Mg2YCu2Ge2 [R-3m], In substituting for Ge, 1 in 8 by r²SCAN+SOC → DOS near E<sub>F</sub> (about ±0.4 eV) 0.217 states/eV per atom
SrMgPd5P2 [P4/mmm], neutral Mg interstitial, 36-atom cell by HSE06 → DOS near E<sub>F</sub> (about ±0.4 eV) 0.201 states/eV per atom
Ba<sub>2</sub>Au<sub>4</sub>In<sub>3</sub>Sb [C222] by HSE06 → DOS near E<sub>F</sub> (about ±0.4 eV) 0.455 states/eV per atom
Pt5In2 [Cccm] by r²SCAN → DOS near E<sub>F</sub> (about ±0.4 eV) 0.474 states/eV per atom
ZrCu<sub>9</sub>Zn<sub>2</sub> [C2/m], neutral Zr on the Zn site, 36 atoms per supercell by r²SCAN → DOS near E<sub>F</sub> (about ±0.4 eV) 0.451 states/eV per atom
La6Al2NO [Fm-3m], Ga substituting for Al, 1 in 8 by HSE06 → DOS near E<sub>F</sub> (about ±0.4 eV) 0.415 states/eV per atom
Ca3Au6Si5Ge [Fmm2] by PBEsol → DOS near E<sub>F</sub> (about ±0.4 eV) 0.288 states/eV per atom, alloy formation enthalpy from the I4/mmm parent compounds CaAu<sub>2</sub>Ge<sub>2</sub> and CaAu<sub>2</sub>Si<sub>2</sub> -0.075 meV per atom
Fe<sub>2</sub>CoPd<sub>9</sub> [P4/mmm] by vdW-DF2 → DOS near E<sub>F</sub> (about ±0.4 eV) 1.139 states/eV per atom, spin polarisation of the electronic states near the Fermi level -53.20 %, largest local magnetic moment (spin contribution) 3.126 Bohr magnetons
ordered Hf<sub>0.5</sub>Zr<sub>0.5</sub>N [P-6m2] by PBEsol → DOS near E<sub>F</sub> (about ±0.4 eV) 0.251 states/eV per atom, G<sub>H</sub> 163.9 GPa, Young's modulus (Voigt–Reuss–Hill average) 409.4 GPa, C<sub>11</sub> 523.7 GPa, C<sub>12</sub> 150.5 GPa, C<sub>13</sub> 134.3 GPa
Hf<sub>6</sub>TiN<sub>7</sub> [I4/mmm], C substitutional on N (site 3 of 4), x_C = 14.3% by r²SCAN → DOS near E<sub>F</sub> (about ±0.4 eV) 0.312 states/eV per atom
YPtNi [P31m] by HSE06 → DOS near E<sub>F</sub> (about ±0.4 eV) 0.384 states/eV per atom
UPdSb<sub>2</sub> [P4/nmm] by rVV10 → DOS near E<sub>F</sub> (about ±0.4 eV) 1.521 states/eV per atom, largest local magnetic moment (spin contribution) 1.839 Bohr magnetons
B<sub>6</sub>C [R-3m], Ga substitutional on C, x_Ga = 12.5% by PBEsol → DOS near E<sub>F</sub> (about ±0.4 eV) 0.079 states/eV per atom
nickel diphosphide [Pnnm], Co substitutional on Ni, site fraction 1/8 by HSE06 → DOS near E<sub>F</sub> (about ±0.4 eV) 0.108 states/eV per atom
Sc<sub>2</sub>ZrGa<sub>9</sub> [P4/mmm], neutral Ga vacancy (site 4 of 4), 24 atoms per supercell by PBEsol → DOS near E<sub>F</sub> (about ±0.4 eV) 0.346 states/eV per atom
Rh<sub>2</sub>CoAl<sub>4</sub> [P4/mmm] by MS2 → DOS near E<sub>F</sub> (about ±0.4 eV) 0.420 states/eV per atom
ZrTiTa<sub>2</sub>N<sub>4</sub> [Pmm2], Pb substitutional on Ti, site fraction 1/4 by PBEsol → DOS near E<sub>F</sub> (about ±0.4 eV) 0.361 states/eV per atom
V<sub>2</sub>CS<sub>2</sub> [R-3m], As substitutional on S, site fraction 1/14 by r²SCAN+rVV10 → DOS near E<sub>F</sub> (about ±0.4 eV) 0.353 states/eV per atom
VMo<sub>2</sub>TaS<sub>8</sub> [Pmm2] by rVV10 → DOS near E<sub>F</sub> (about ±0.4 eV) 0.550 states/eV per atom
Sc<sub>3</sub>GaO [P6<sub>3</sub>/mmc], Al substitutional on Ga, site fraction 1/6 by HSE06 → DOS near E<sub>F</sub> (about ±0.4 eV) 0.663 states/eV per atom
RuPtNi<sub>3</sub>Al<sub>5</sub> [P4mm] by PBEsol → DOS near E<sub>F</sub> (about ±0.4 eV) 0.418 states/eV per atom
Mo<sub>2</sub>V<sub>2</sub>S<sub>3</sub>Se<sub>5</sub> [Pm] by HSE06+D3(BJ) → DOS near E<sub>F</sub> (about ±0.4 eV) 0.347 states/eV per atom
Pd<sub>5</sub>Ag<sub>4</sub> [I4/mmm], neutral Pd vacancy (next to 6 Ag and 6 Pd), 27 atoms per supercell by HSE06 → DOS near E<sub>F</sub> (about ±0.4 eV) 0.395 states/eV per atom
L12 FePd<sub>3</sub> [Pm-3m], Sb substitutional on Fe, x_Sb = 25% by revTPSS → DOS near E<sub>F</sub> (about ±0.4 eV) 0.859 states/eV per atom, spin polarisation of the electronic states near the Fermi level -42.46 %, net spin magnetic moment per cell 12.95 Bohr magnetons, largest local magnetic moment (spin contribution) 3.312 Bohr magnetons